Relaxed structures from a DFT study of an O vacancy near the interface of HfO2/SiO2 on Si(001)

They can include metastable forms and reference structures, such as a clean host or a free molecule. Learned potentials proposed many of the starting structures, and made any amorphous part.

A periodic cell (H4Hf33O129Si122, charge +1, net moment 1 μB), relaxed in r2SCAN:
288
Lattice="10.8885 0 0 0 10.8885 0 1.0762 -0.3654 37.9438" pbc="T T T"
O 2.867 2.713 0.093
O 8.296 8.069 0.17
Si 4.016 3.863 0.287
Si 1.955 6.996 0.346
Si 9.433 9.231 0.291
Si 1.594 1.729 0.383
Si 4.063 9.334 0.386
Si 7.473 1.781 0.487
Si 7.181 6.932 0.502
Si 9.16 3.547 0.566
Si 0.216 8.106 1.541
Si 2.802 0.019 1.575
Si 5.657 2.755 1.621
Si 8.427 0.002 1.673
Si 2.98 5.434 1.716
Si 5.598 8.16 1.722
Si 0.08 2.733 1.819
Si 8.291 5.342 1.786
Si 4.247 1.346 2.944
Si 9.758 6.756 2.994
Si 1.509 9.504 2.979
Si 6.997 9.545 3.024
Si 1.522 4.122 3.063
Si 6.904 4.064 3.144
Si 4.306 6.775 3.114
Si 9.746 1.266 3.156
Si 5.598 -0.003 4.367
Si 2.902 2.701 4.356
Si 8.325 2.671 4.427
Si 0.185 5.454 4.439
Si 8.371 8.137 4.351
Si 2.885 8.164 4.377
Si 5.614 5.431 4.513
Si 0.219 10.806 4.465
Si 1.575 1.336 5.769
Si 6.956 1.327 5.769
Si 4.223 4.043 5.787
Si 9.704 4.055 5.771
Si 1.543 6.813 5.774
Si 7.027 6.802 5.788
Si 4.258 9.513 5.755
Si 9.707 9.464 5.78
Si 2.92 -0.015 7.15
Si 8.335 -0.04 7.105
Si 5.611 2.694 7.128
Si 11.078 2.691 7.124
Si 2.885 5.435 7.126
Si 5.635 8.157 7.129
Si 8.362 5.417 7.155
Si 11.066 8.126 7.154
Si 4.287 1.344 8.518
Si 9.692 1.322 8.471
Si 6.972 4.046 8.493
Si 1.538 4.078 8.488
Si 4.269 6.772 8.486
Si 9.717 6.772 8.532
Si 1.543 9.492 8.495
Si 7.003 9.508 8.501
Si 11.031 -0.059 9.829
Si 2.93 2.747 9.838
Si 8.324 2.67 9.848
Si 5.667 -0.013 9.866
Si 5.623 5.409 9.861
Si 11.073 5.406 9.883
Si 2.925 8.142 9.854
Si 8.343 8.139 9.88
Si 1.537 1.341 11.078
Si 9.661 4.044 11.199
Si 1.561 6.782 11.221
Si 6.965 6.774 11.229
Si 4.329 9.496 11.2
Si 7.004 1.321 11.287
Si 4.293 4.069 11.277
Si 9.684 9.498 11.272
Si 2.941 0.043 12.408
Si 11.038 2.616 12.443
Si 8.316 5.417 12.584
Si 2.941 5.477 12.614
Si 5.657 8.142 12.638
Si 11.088 8.133 12.588
Si 8.308 -0.076 12.702
Si 5.657 2.691 12.662
Si 1.509 4 13.724
Si 1.647 9.565 13.764
Si 4.26 1.27 13.932
Si 9.764 1.283 13.944
Si 9.711 6.77 13.943
Si 6.995 4.074 14.047
Si 4.233 6.879 14.062
Si 6.983 9.442 14.163
Si 2.609 2.473 15.074
Si 10.914 5.137 15.087
Si 0.54 0.145 15.183
Si 8.708 2.92 15.217
Si 3.266 8.739 15.237
Si 5.079 10.365 15.248
Si 5.833 5.725 15.324
Si 8.221 7.805 15.471
O 1.551 1.352 15.63
O 9.824 4.039 15.712
O 7.04 6.725 15.79
H 0.817 5.769 16.166
O 3.055 3.276 16.421
H 5.35 -0.085 16.649
O 8.166 2.138 16.555
O 11.187 10.219 16.596
O 5.097 5.361 16.737
O 2.49 8.635 16.717
O 8.896 8.063 16.963
Si 1.275 9.331 17.558
O 6.45 3.496 17.925
Si 7.841 2.676 18.044
Si 2.575 3.338 17.961
O 10.013 5.878 18.003
O 1.049 3.932 18.073
Si 5.29 4.601 18.135
Si 9.781 7.471 18.194
O 11.222 8.203 18.239
O 9.203 3.441 18.538
O 2.653 1.862 18.597
Si 10.488 4.456 18.638
O 3.803 4.169 18.657
O 1.933 10.223 18.745
O 7.446 1.49 19.052
O 5.924 5.525 19.314
Si 2.05 0.73 19.557
O 9.019 7.712 19.645
O 11.447 1.256 19.961
O 6.654 10.061 20.058
O 10.732 4.704 20.216
Si 7.525 0.532 20.333
O 9.119 0.233 20.525
Si 6.372 5.157 20.82
O 2.923 0.566 20.912
Si 10.385 1.012 21.124
O 7.824 4.517 21.118
Si 9.229 7.972 21.229
Hf 5.994 8.767 21.359
O 5.283 4.125 21.483
O 6.379 6.635 21.516
O 10.389 8.946 21.605
O 7.075 1.176 21.742
O 3.25 5.721 21.728
Hf 9.722 4.43 21.808
O 4.12 8.218 21.851
O 10.024 2.393 21.975
O 9.376 6.56 22.098
O 7.88 8.524 22.066
O 2.839 3.118 22.227
Si 3.893 4.33 22.243
O 1.538 7.66 22.219
O 11.047 0.272 22.418
Si 3.017 7.169 22.389
O 5.403 10.242 22.652
Hf 3.154 1.026 22.811
O 11.303 4.761 23.143
Hf 0.699 9.23 23.153
Hf 7.603 6.63 23.309
O 2.594 9.951 23.34
Hf 6.567 0.792 23.623
O 4.921 1.945 23.599
O 1.608 1.777 23.826
O 6.468 5.033 23.835
O 3.857 4.544 23.915
Hf 10.435 1.508 24.043
O 8.871 4.846 23.952
O 5.888 7.632 23.994
O 8.399 1.927 24.069
O 3.378 7.188 24.061
Hf 1.832 3.805 24.211
Hf 4.431 9.183 24.174
Hf 10.486 6.046 24.64
O 8.787 7.443 24.749
O 11.475 7.865 24.703
O 10.514 10.556 24.815
Hf 7.517 3.587 24.95
Hf 5.031 5.965 24.968
O 6.158 10.11 25.047
O 3.723 0.389 25.13
O 11.01 3.054 25.33
O 1.421 5.502 25.407
O 6.528 1.667 25.618
Hf 4.51 2.271 25.73
O 5.643 4.076 25.948
O 2.687 3.097 26.04
O 3.632 8.789 26.024
Hf 2.123 7.336 26.058
O 6.691 6.448 26.317
O 9.933 6.029 26.555
O 3.794 6.085 26.557
O 8.073 3.796 26.814
Hf 8.452 7.484 26.751
O 8.357 9.642 26.839
Hf 6.611 -0.163 26.934
O 1.395 0.765 26.867
O 1.268 9.155 26.94
Hf 10.405 10.359 26.872
Hf 3.004 10.499 26.941
O 9.861 1.414 27.073
Hf 0.972 2.708 27.227
O 4.575 1.142 27.435
Hf 6.566 4.961 27.752
O 10.081 7.968 28.02
O 1.841 6.829 28.064
O 7.202 1.286 28.25
O 10.431 3.944 28.209
O 5.458 9.691 28.189
Hf 8.874 2.574 28.334
O 4.855 3.812 28.397
O 8.171 6.139 28.436
Hf 3.398 5.476 28.48
O 2.242 3.825 28.616
Hf 10.119 5.919 28.738
O 5.366 6.287 28.773
O 2.787 9.797 28.926
O 10.561 10.338 28.917
Hf 0.909 8.603 29.046
Hf 5.596 2.143 29.226
O 0.862 1.804 29.313
O 7.295 3.638 29.358
Hf 4.501 10.129 29.866
O 3.837 1.336 30.007
O 11.163 7.007 30.169
O 9.216 2.07 30.285
Hf 2.32 2.666 30.298
O 7.055 8 30.381
O 3.494 5.912 30.456
Hf 10.834 0.49 30.645
O 9.49 4.854 30.737
Hf 5.51 6.746 30.659
O 11.697 9.497 30.95
O 4.587 8.5 31.065
O 5.837 2.827 31.23
Hf 7.958 3.392 31.324
O 1.117 4.074 31.357
O 1.682 1.209 31.727
O 6.863 5.366 31.827
Si 7.615 8.552 31.785
O 3.502 3.665 31.876
Si 10.595 4.682 31.898
O 9.123 8.12 32.008
O 7.314 10.141 31.987
Hf 11.076 8.033 32.186
O 9.729 0.192 32.262
Hf 2.481 5.456 32.311
O 2.306 7.484 32.359
O 7.723 1.874 32.549
Si 4.782 2.876 32.484
O 11.189 5.967 32.66
O 3.203 10.07 32.652
Si 8.223 0.364 32.802
O 4.773 6.29 32.845
Si 2.721 0.677 32.898
O 4.17 1.437 32.871
O 6.641 7.802 32.936
O 9.844 3.665 32.964
Hf 3.876 8.299 33.126
Si 6.416 6.169 33.188
O 5.356 3.606 33.826
O 11.086 8.851 33.975
O 1.972 0.84 34.3
O 2.528 5.344 34.262
O 7.99 0.103 34.397
O 7.243 5.759 34.483
Si 10.019 3.449 34.649
O 3.375 7.731 34.935
O 11.537 2.945 35.01
O 8.83 2.47 35.086
O 9.648 4.898 35.245
O 9.227 7.463 35.228
O 3.454 2.689 35.312
Si 5.065 2.978 35.348
O 6.162 1.762 35.403
Si 1.969 2.007 35.419
Si 2.415 6.486 35.417
Si 10.711 8.169 35.379
Si 7.739 1.31 35.456
Si 8.519 6.039 35.501
O 11.777 6.977 35.625
O 5.401 3.914 36.636
O 10.787 9.204 36.639
O 8.093 0.839 36.946
O 1.862 1.304 36.87
O 2.788 5.853 36.861
O 7.86 5.948 36.967
H 5.784 9.526 37.106
H 10.707 3.615 37.176
O 4.065 7.821 37.856

A periodic cell (H4Hf33O129Si122, charge +2), relaxed in r2SCAN:
288
Lattice="10.8885 0 0 0 10.8885 0 1.0762 -0.3654 37.9438" pbc="T T T"
O 2.859 2.716 0.073
O 8.295 8.068 0.149
Si 4.008 3.865 0.282
Si 9.417 9.243 0.3
Si 1.597 1.728 0.408
Si 1.938 6.994 0.382
Si 4.05 9.322 0.373
Si 7.469 1.79 0.508
Si 7.181 6.936 0.51
Si 9.162 3.55 0.566
Si 0.206 8.123 1.549
Si 2.808 0.017 1.572
Si 5.652 2.769 1.622
Si 8.421 0.01 1.684
Si 2.984 5.434 1.725
Si 5.595 8.168 1.714
Si 0.081 2.743 1.826
Si 8.298 5.349 1.783
Si 4.247 1.354 2.938
Si 9.755 6.767 2.994
Si 1.509 9.516 2.978
Si 6.991 9.552 3.023
Si 1.522 4.129 3.067
Si 6.905 4.078 3.138
Si 4.31 6.784 3.111
Si 9.748 1.275 3.157
Si 2.903 2.708 4.349
Si 8.369 8.148 4.346
Si 5.598 0.01 4.36
Si 8.326 2.685 4.417
Si 0.188 5.47 4.434
Si 2.888 8.175 4.367
Si 5.621 5.444 4.508
Si 0.224 10.819 4.461
Si 4.258 9.527 5.743
Si 1.578 1.349 5.761
Si 6.958 1.342 5.755
Si 4.227 4.055 5.772
Si 9.705 4.069 5.757
Si 1.547 6.829 5.763
Si 7.029 6.816 5.781
Si 9.709 9.478 5.766
Si 2.924 -0.001 7.136
Si 8.341 -0.02 7.085
Si 5.614 2.708 7.111
Si 11.081 2.709 7.106
Si 8.368 5.433 7.141
Si 2.893 5.453 7.105
Si 11.071 8.144 7.138
Si 5.638 8.174 7.113
Si 9.696 1.343 8.449
Si 4.294 1.357 8.498
Si 1.545 4.098 8.459
Si 6.973 4.065 8.471
Si 4.273 6.792 8.468
Si 9.723 6.792 8.511
Si 1.548 9.51 8.477
Si 7.009 9.529 8.473
Si 5.676 -0.001 9.842
Si 11.036 -0.037 9.804
Si 8.325 2.692 9.821
Si 2.939 2.772 9.804
Si 5.63 5.433 9.837
Si 2.932 8.162 9.836
Si 8.349 8.166 9.849
Si 11.088 5.43 9.851
Si 1.549 1.367 11.037
Si 4.296 4.092 11.244
Si 9.668 4.076 11.152
Si 1.569 6.804 11.199
Si 6.971 6.808 11.195
Si 4.344 9.507 11.181
Si 9.688 9.521 11.242
Si 7.009 1.337 11.255
Si 2.962 0.077 12.363
Si 11.041 2.646 12.384
Si 8.341 5.467 12.532
Si 5.661 2.714 12.616
Si 2.953 5.5 12.588
Si 5.666 8.149 12.633
Si 11.093 8.162 12.556
Si 8.311 -0.056 12.67
Si 1.498 4.029 13.67
Si 1.669 9.594 13.702
Si 4.268 1.304 13.899
Si 9.774 1.318 13.881
Si 9.716 6.814 13.925
Si 7.018 4.112 13.955
Si 4.248 6.87 14.066
Si 6.992 9.469 14.144
Si 2.598 2.505 15.01
Si 10.92 5.171 15.047
Si 0.549 0.177 15.101
Si 8.719 2.973 15.124
Si 3.283 8.763 15.178
Si 5.083 10.396 15.213
Si 5.875 5.699 15.302
Si 8.215 7.833 15.465
O 1.556 1.375 15.595
O 9.826 4.076 15.672
O 7.039 6.745 15.773
H 0.808 5.796 16.144
O 3.032 3.374 16.329
O 8.112 2.208 16.441
O 11.143 10.206 16.483
H 5.338 -0.065 16.621
O 5.26 5.2 16.733
O 2.496 8.67 16.655
O 8.856 8.071 16.988
Si 1.239 9.333 17.442
Si 2.562 3.393 17.865
Si 7.895 2.603 17.979
O 1.054 4.009 18.034
O 9.974 5.888 18.047
O 6.428 3.281 18.124
O 11.238 8.18 18.143
Si 5.338 4.482 18.155
Si 9.786 7.487 18.181
O 2.563 1.878 18.407
O 9.213 3.434 18.467
O 3.811 4.132 18.625
Si 10.48 4.454 18.609
O 1.806 10.255 18.65
O 7.78 1.266 18.866
O 5.961 5.429 19.332
Si 1.974 0.776 19.386
O 9.136 7.785 19.687
O 11.41 1.349 19.924
O 6.786 10.006 20.021
Si 7.655 0.474 20.238
O 10.712 4.605 20.21
O 9.192 0.187 20.748
O 2.925 0.599 20.683
Si 6.376 5.068 20.846
Si 10.489 1.018 21.183
O 7.83 4.441 21.187
Hf 6.023 8.675 21.241
Si 9.29 7.972 21.28
O 7.041 1.316 21.492
O 5.267 4.048 21.509
O 6.383 6.554 21.534
O 4.141 8.161 21.57
Hf 9.741 4.406 21.826
O 3.278 5.717 21.762
O 10.365 8.978 21.832
O 10.056 2.327 22.141
O 9.44 6.526 22.099
O 7.887 8.44 22.053
O 2.711 3.173 22.179
Si 3.861 4.299 22.235
O 1.611 7.676 22.24
Si 3.112 7.207 22.345
O 11.434 0.339 22.36
Hf 2.911 1.026 22.574
O 5.53 10.103 22.571
O 11.314 4.745 23.174
Hf 0.838 9.224 23.209
Hf 6.42 0.868 23.278
Hf 7.624 6.636 23.29
O 4.637 1.732 23.377
O 2.784 9.969 23.361
O 6.464 5.046 23.832
O 3.883 4.481 23.922
O 8.892 4.801 23.937
O 1.714 1.812 23.998
O 3.498 7.26 24.024
Hf 10.576 1.482 24.125
O 5.975 7.667 24.074
Hf 1.867 3.842 24.238
Hf 4.594 9.305 24.326
O 8.47 1.548 24.356
Hf 10.522 6.055 24.63
O 8.842 7.391 24.734
O 11.547 7.873 24.759
O 10.714 10.506 24.796
O 6.424 10.303 24.902
Hf 7.487 3.663 24.958
Hf 5.065 5.982 24.988
O 6.366 1.929 25.182
O 3.896 0.271 25.326
O 11.01 3.016 25.423
O 1.46 5.52 25.409
Hf 4.417 2.207 25.739
O 5.643 4.108 26.009
Hf 7.682 0.443 26.099
O 2.696 3.183 26.096
Hf 2.226 7.32 26.088
O 3.792 8.761 26.145
O 6.728 6.408 26.336
O 9.95 5.971 26.545
O 3.829 6.058 26.571
O 8.562 9.549 26.609
Hf 8.481 7.431 26.726
O 8.087 3.762 26.798
O 1.392 0.74 26.918
O 9.59 1.145 26.924
Hf 10.548 10.158 26.874
O 1.423 9.1 26.999
Hf 3.063 10.492 27.062
Hf 1.064 2.713 27.273
O 4.343 1.275 27.529
O 7.107 1.328 27.795
Hf 6.553 4.894 27.799
O 10.165 7.95 27.968
O 1.892 6.791 28.076
O 10.404 3.841 28.18
Hf 8.862 2.482 28.313
O 8.21 6.094 28.45
O 4.872 3.812 28.484
Hf 3.468 5.439 28.519
O 2.208 3.851 28.665
Hf 10.132 5.847 28.716
O 5.401 6.29 28.8
O 10.647 10.284 28.899
O 2.966 9.667 29
Hf 0.976 8.502 29.086
Hf 5.546 1.911 29.158
O 11.712 1.798 29.324
O 7.304 3.467 29.309
O 5.743 -0.016 29.758
O 3.713 1.453 30.096
O 9.165 1.922 30.232
O 11.154 6.945 30.162
Hf 2.227 2.735 30.358
O 7.044 7.944 30.399
O 3.479 5.901 30.487
Hf 4.108 10.272 30.495
Hf 10.814 0.442 30.638
O 9.457 4.774 30.727
Hf 5.501 6.726 30.709
O 11.757 9.456 30.953
O 5.809 2.777 31.212
O 4.564 8.426 31.202
Hf 7.897 3.307 31.309
O 1.065 4.089 31.43
O 1.629 1.189 31.768
O 6.8 5.281 31.843
Si 7.6 8.498 31.802
O 3.464 3.671 31.918
Si 10.523 4.688 31.936
O 9.122 8.085 31.977
O 7.302 10.061 32.098
Hf 11.05 8.03 32.226
O 9.728 0.11 32.254
Hf 2.447 5.451 32.365
O 2.287 7.483 32.432
O 7.736 1.804 32.535
Si 4.766 2.868 32.465
O 3.237 10.095 32.558
O 11.122 5.983 32.68
Si 8.232 0.298 32.838
Si 2.679 0.687 32.941
O 4.138 1.422 32.855
O 4.741 6.264 32.936
O 6.655 7.704 32.943
O 9.798 3.655 32.992
Si 6.399 6.086 33.224
Hf 3.868 8.239 33.222
O 5.346 3.575 33.817
O 11.06 8.852 33.995
O 2.461 5.335 34.304
O 8.029 0.091 34.438
O 1.975 0.758 34.356
O 7.256 5.678 34.495
Si 10.001 3.433 34.678
O 11.521 2.889 34.989
O 3.323 7.707 35.004
O 8.793 2.48 35.107
O 9.194 7.452 35.212
O 3.435 2.655 35.285
Si 5.051 2.949 35.348
O 9.673 4.893 35.27
O 6.142 1.726 35.39
Si 1.954 1.975 35.449
Si 10.665 8.173 35.405
Si 7.726 1.3 35.484
Si 8.518 6.014 35.519
Si 2.35 6.461 35.482
O 11.724 6.978 35.658
O 5.386 3.901 36.616
O 10.752 9.227 36.64
O 1.85 1.288 36.895
O 2.731 5.825 36.91
O 8.072 0.838 36.972
O 7.851 5.939 36.977
H 5.754 9.504 37.077
H 10.712 3.599 37.171
O 4.051 7.803 37.849

A periodic cell (H4Hf33O129Si122, charge +2), relaxed in r2SCAN:
288
Lattice="10.8885 0 0 0 10.8885 0 1.0762 -0.3654 37.9438" pbc="T T T"
O 2.878 2.717 0.061
O 8.36 8.114 0.164
Si 1.622 1.708 0.338
Si 4.039 3.855 0.283
Si 2.053 7.053 0.348
Si 9.493 9.277 0.289
Si 4.148 9.392 0.403
Si 7.256 6.962 0.486
Si 7.528 1.8 0.552
Si 9.204 3.566 0.566
Si 0.279 8.133 1.529
Si 2.853 0.048 1.585
Si 5.688 2.775 1.636
Si 8.488 0.018 1.71
Si 3.038 5.454 1.711
Si 5.665 8.176 1.719
Si 0.131 2.738 1.79
Si 8.349 5.37 1.782
Si 4.288 1.369 2.959
Si 1.57 4.133 3.041
Si 9.818 6.779 2.985
Si 1.562 9.523 2.978
Si 7.051 9.555 3.036
Si 6.952 4.092 3.138
Si 4.368 6.791 3.109
Si 9.811 1.291 3.165
Si 5.642 0.01 4.37
Si 2.943 2.724 4.36
Si 8.372 2.692 4.424
Si 0.233 5.463 4.428
Si 8.426 8.149 4.356
Si 2.937 8.176 4.372
Si 5.666 5.45 4.518
Si 0.275 10.822 4.471
Si 7 1.344 5.764
Si 1.621 1.355 5.773
Si 4.268 4.064 5.785
Si 9.748 4.074 5.767
Si 1.589 6.824 5.764
Si 7.075 6.819 5.791
Si 4.302 9.527 5.755
Si 9.754 9.482 5.779
Si 8.375 -0.026 7.104
Si 0.227 2.705 7.125
Si 5.65 2.708 7.126
Si 2.925 5.45 7.126
Si 0.22 8.136 7.15
Si 5.676 8.17 7.13
Si 2.962 -0.002 7.152
Si 8.403 5.43 7.157
Si 9.727 1.336 8.469
Si 4.325 1.359 8.515
Si 1.574 4.092 8.485
Si 7.008 4.06 8.491
Si 4.306 6.787 8.485
Si 9.755 6.787 8.529
Si 1.58 9.505 8.49
Si 7.04 9.524 8.499
Si 11.063 -0.049 9.829
Si 8.354 2.68 9.848
Si 2.962 2.758 9.838
Si 5.699 0.001 9.865
Si 5.654 5.419 9.861
Si 11.105 5.417 9.882
Si 2.956 8.153 9.853
Si 8.376 8.15 9.879
Si 1.567 1.352 11.076
Si 9.69 4.055 11.194
Si 1.589 6.793 11.217
Si 6.994 6.786 11.224
Si 4.356 9.511 11.193
Si 7.032 1.333 11.286
Si 4.322 4.08 11.277
Si 9.714 9.508 11.27
Si 2.965 0.052 12.412
Si 11.064 2.626 12.443
Si 8.339 5.422 12.582
Si 2.963 5.486 12.613
Si 11.111 8.138 12.588
Si 5.679 8.156 12.629
Si 8.332 -0.067 12.698
Si 5.681 2.7 12.664
Si 1.529 4.01 13.728
Si 1.667 9.571 13.762
Si 4.283 1.28 13.935
Si 9.784 1.293 13.938
Si 9.729 6.773 13.938
Si 7.015 4.084 14.048
Si 4.249 6.899 14.048
Si 6.998 9.455 14.151
Si 2.622 2.474 15.074
Si 10.928 5.141 15.092
Si 0.553 0.149 15.178
Si 8.726 2.923 15.22
Si 3.284 8.753 15.242
Si 5.842 5.742 15.309
Si 5.101 10.376 15.251
Si 8.227 7.813 15.448
O 1.567 1.352 15.63
O 9.842 4.04 15.727
O 7.049 6.735 15.794
H 0.829 5.776 16.173
O 3.052 3.263 16.437
O 8.18 2.132 16.558
O 11.195 10.226 16.593
H 5.38 -0.079 16.652
O 5.071 5.388 16.712
O 2.507 8.652 16.727
O 8.908 8.089 16.936
Si 1.28 9.339 17.555
O 6.412 3.496 17.856
Si 7.807 2.692 18.024
Si 2.551 3.343 17.966
O 9.999 5.892 17.99
O 1.02 3.929 18.072
Si 5.259 4.604 18.093
Si 9.779 7.489 18.164
O 11.224 8.209 18.236
O 9.152 3.471 18.548
O 2.623 1.884 18.646
O 3.779 4.189 18.65
Si 10.458 4.465 18.616
O 1.919 10.231 18.758
O 7.385 1.544 19.071
O 5.919 5.505 19.28
Si 2.007 0.734 19.572
O 8.991 7.734 19.605
O 11.392 1.244 19.967
O 6.567 10.106 20.057
O 10.697 4.708 20.203
Si 7.45 0.57 20.336
O 9.039 0.254 20.533
Si 6.301 5.165 20.8
O 2.856 0.57 20.95
Si 10.318 1.018 21.119
O 7.754 4.571 21.186
Si 9.177 7.986 21.185
Hf 5.92 8.791 21.334
O 5.206 4.139 21.463
O 6.26 6.653 21.482
O 10.316 8.971 21.596
O 3.18 5.755 21.696
O 6.998 1.193 21.761
Hf 9.688 4.453 21.787
O 4.043 8.261 21.882
O 9.959 2.407 21.972
O 7.807 8.518 22.008
O 9.325 6.574 22.054
O 2.777 3.133 22.233
Si 3.815 4.36 22.215
O 1.456 7.68 22.207
O 10.956 0.274 22.425
Si 2.934 7.193 22.373
O 5.357 10.251 22.671
Hf 3.074 1.041 22.839
O 11.245 4.811 23.146
Hf 7.537 6.609 23.215
Hf 11.495 9.231 23.154
O 2.502 9.956 23.359
Hf 6.505 0.807 23.637
O 4.877 1.972 23.659
O 1.501 1.803 23.793
O 6.412 5.045 23.827
O 3.774 4.594 23.882
O 8.808 4.853 23.946
Hf 10.343 1.523 24.024
O 5.826 7.641 23.962
O 8.305 1.951 24.074
O 3.286 7.213 24.058
Hf 4.36 9.176 24.145
Hf 1.767 3.813 24.197
Hf 10.404 6.022 24.678
O 8.702 7.453 24.673
O 11.39 7.839 24.704
O 10.404 10.57 24.818
Hf 4.955 5.986 24.929
Hf 7.465 3.621 24.955
O 3.587 0.433 25.103
O 6.036 10.127 25.097
O 10.908 3.087 25.298
O 1.318 5.492 25.478
O 6.494 1.656 25.697
Hf 4.459 2.275 25.758
O 5.579 4.101 25.908
O 2.626 3.043 25.958
Hf 2.071 7.346 26.044
O 3.6 8.814 26.047
O 6.55 6.529 26.35
O 3.714 6.072 26.506
O 9.717 6.019 26.584
Hf 8.352 7.558 26.631
O 1.263 0.784 26.828
O 7.97 3.862 26.847
O 8.244 9.699 26.835
O 1.175 9.17 26.9
Hf 10.31 10.405 26.874
Hf 2.865 10.531 26.865
Hf 6.492 -0.098 26.958
O 9.753 1.455 27.088
Hf 0.86 2.732 27.204
O 4.543 0.981 27.403
Hf 6.438 4.971 27.741
O 9.956 7.998 27.961
O 1.857 6.92 28.091
O 10.326 4.005 28.223
O 4.806 3.73 28.275
O 7.121 1.273 28.351
Hf 8.817 2.606 28.396
O 2.195 3.749 28.381
Hf 3.255 5.455 28.464
O 7.856 6.411 28.502
O 5.567 9.736 28.604
Hf 9.851 5.954 28.791
O 5.162 6.226 28.846
O 2.671 9.752 28.902
O 10.53 10.381 28.913
Hf 11.646 8.581 29.012
Hf 5.591 2.248 29.236
O 0.905 1.871 29.32
Hf 6.105 7.907 29.335
O 7.248 3.696 29.363
O 3.949 1.356 29.999
O 10.98 6.999 30.109
Hf 3.998 10.176 30.195
O 9.235 2.036 30.27
Hf 2.343 2.889 30.276
O 3.019 5.063 30.373
O 7.617 8.204 30.449
Hf 10.875 0.542 30.635
O 9.498 4.823 30.712
O 4.796 8.403 30.759
O 11.655 9.44 30.926
O 5.815 2.796 31.235
Hf 7.924 3.389 31.424
O 1.026 3.823 31.513
O 1.86 1.094 31.589
Si 10.563 4.614 31.91
O 7.132 5.113 32.048
Si 7.755 8.521 32.022
O 3.429 3.399 32.148
O 2.469 7.31 32.143
Hf 11.166 7.966 32.225
O 7.403 10.088 32.211
O 9.811 0.247 32.289
O 3.356 9.951 32.251
Hf 2.512 5.268 32.409
O 9.204 8.013 32.412
O 7.702 1.822 32.591
Si 4.831 2.722 32.56
O 11.259 5.894 32.602
Si 2.85 0.552 32.792
O 4.364 1.194 32.847
O 6.534 7.724 32.831
Si 8.322 0.371 32.901
O 4.781 6.054 32.913
Hf 4.111 8.018 32.932
O 9.757 3.652 32.978
Si 6.431 6.054 33.127
O 5.459 3.45 33.864
O 11.306 8.797 33.984
O 2.099 0.696 34.197
O 2.493 5.307 34.353
O 8.169 0.117 34.498
O 7.26 5.897 34.507
Si 10.03 3.431 34.665
O 3.448 7.715 34.742
O 11.548 2.807 34.913
O 8.812 2.524 35.165
O 9.72 4.92 35.205
O 9.351 7.481 35.239
Si 2.013 1.885 35.334
O 3.498 2.579 35.253
Si 5.112 2.876 35.385
Si 2.509 6.52 35.424
Si 10.821 8.192 35.409
Si 7.801 1.297 35.548
O 6.201 1.654 35.499
Si 8.579 6.074 35.471
O 11.901 7.037 35.738
O 5.43 3.871 36.625
O 10.848 9.267 36.635
O 1.912 1.22 36.804
O 2.97 5.921 36.848
O 8.179 0.821 37.022
O 7.96 5.964 36.957
H 5.877 9.598 37.135
H 10.734 3.593 37.153
O 4.136 7.9 37.854
